Simulation summary

Compound & Symmetry & Method & Reflectance (λ = 450 nm) [%] & Reflectance (λ = 550 nm) [%] & Reflectance (λ = 633 nm) [%] & Reflectance (λ = 650 nm) [%] \\
\hline
CrPt2Au & P4/mmm & r²SCAN & 66 & 64 & 60 & 59 \\
lanthanum copper hydride (LaCuH4) & P2_1/m, #11 & r²SCAN & 29 & 38 & 41 & 41 \\
AcCmN2 & R-3m & r²SCAN & 24 & 25 & 25 & 26 \\
Sc5Bi4Te & I4/m & r2SCAN+rVV10 & 45 & 44 & 43 & 43 \\
barium tin chloride (Ba5SnCl5) & C2/m, #12 & r2SCAN+rVV10 & 14 & 17 & 19 & 19 \\
Ba-Sr-Ag compound Ba4SrAg5 & P4/mmm, #123 & r²SCAN & 50 & 37 & 27 & 26 \\
Mo2Te3Se & Pm & r2SCAN+rVV10 & 43 & 39 & 39 & 38 \\
YZr2Ti2 & P4/mbm & r²SCAN & 58 & 59 & 59 & 59 \\
nickel tin arsenide (Ni4SnAs3) & Imm2, #44 & r²SCAN & 40 & 55 & 62 & 63 \\
Ba3GaSb2O9 & P-3m1 & r²SCAN & 8 & 4 & 7 & 8 \\
Y-Pd-Au compound Y6PdAu5 & Cmmm, #65 & r²SCAN & 27 & 35 & 52 & 57 \\
Zr6CBi & R-3 & r²SCAN & 51 & 52 & 51 & 52 \\
titanium molybdenum arsenide (TiMoAs) & P-62m, #189 & r²SCAN & 57 & 57 & 60 & 61 \\
Y3ZnAl2 & P-3m1 & r²SCAN & 57 & 58 & 58 & 59 \\
PtGeBi & P213 & r²SCAN & 65 & 60 & 60 & 60 \\
strontium gallium hydride (SrGa2H2) & P-3m1, #164 & r²SCAN & 42 & 41 & 42 & 42 \\
Y8Si3SeS4 & R-3m & r²SCAN & 31 & 33 & 35 & 35 \\
lithium platinum cadmium hydride (LiPt2CdH) & P4/mmm, #123 & r²SCAN & 49 & 49 & 48 & 47 \\
Au4ZnAl & C2/c & r²SCAN & 73 & 74 & 74 & 74 \\
Mg-Ga-Al compound Mg2Ga5Al2 & P-1, #2 & r²SCAN & 80 & 76 & 79 & 79 \\
palladium zinc antimonide (Pd6ZnSb2) & P-62m, #189 & r²SCAN & 51 & 57 & 56 & 55 \\
iron germanide (Fe3Ge) & Pm-3n, #223 & r²SCAN & 62 & 61 & 63 & 63 \\
Nb-Pt-Zn compound NbPt8Zn2 & C2/m, #12 & r²SCAN & 63 & 61 & 61 & 61 \\
La-Y-Ni compound La3YNi4 & Pmm2, #25 & r²SCAN & 54 & 57 & 56 & 56 \\
Ba-Ir-Ga compound Ba3Ir4Ga4 & I-43m, #217 & r²SCAN & 31 & 49 & 52 & 51 \\
Mg8Rh2Pd & C2/m & r²SCAN & 55 & 54 & 57 & 58 \\
Y8Sn3AsTe4 & R-3m, #166 & r2SCAN+rVV10 & 34 & 37 & 38 & 38 \\
scandium indium tin nitride (Sc4InSnN2) & P-6m2, #187 & r²SCAN & 42 & 50 & 55 & 56 \\
magnesium niobium boride (MgNbB4) & Immm, #71 & r²SCAN & 44 & 49 & 50 & 51 \\
Sc-Mg-Pt compound Sc2MgPt2 & Immm, #71 & r²SCAN & 41 & 45 & 52 & 54 \\
Zr-Pd-Zn compound ZrPd5Zn & P4/mmm, #123 & r²SCAN & 67 & 58 & 49 & 48 \\
RhZn15 & P-6m2 & r²SCAN & 69 & 65 & 65 & 66 \\